First-principles data

Compound, Symmetry, System, Functional, Remark, Result
PNCl2, Cmc2_1, -, HSE06+D3, doubtful, orientationally averaged effective hole mass (harmonic average) 3.401 m_0
MgCaSrH6, P-3m1, "m/n superlattice, m = 2, n = 2", HSE06, -, theoretical energy gap 3.33 eV
In6AuAgLa2, P4mm, "m/n superlattice, m = 1, n = 1", r²SCAN, -, ρ 8.258 g/cm³; mean nearest-neighbour distance 2.854 Å; lattice constant a 4.615 Å; average distance from Au to its 5 nearest neighbors 2.736 Å; average distance from Ag to its 5 nearest neighbors 2.739 Å
Eu2HFCl2, P2_1/m, "m/n superlattice, m = 2, n = 2", PBEsol, -, highest spin magnetic moment among all atomic sites 6.658 Bohr magnetons